First-principles data

r²SCAN+rVV10 predicts that Tb5CoSb2 [Pnma, No. 62] has a net moment of the non-4f electrons of 0.00 μB per formula unit.

r²SCAN+rVV10 gives C28H20Cl6N4 [P-1, No. 2] a mean atoms-in-molecules (AIM) basin volume for C of 9.9 Å³, a mean atoms-in-molecules (AIM) basin volume for H of 6.2 Å³, a mean atoms-in-molecules (AIM) basin volume for N of 15.4 Å³ and a mean atoms-in-molecules (AIM) basin volume for Cl of 30.7 Å³.